Rb2ZrCl2I4 (space group C2/m), (0 0 1) surface, t_film = 12.8 Å; r2SCAN+rVV10; surface energy γ 0.14 J m-2
In4Se3S, ultrathin sheet; PET-OMAD-S (machine-learned potential); E_f -0.48 eV/atom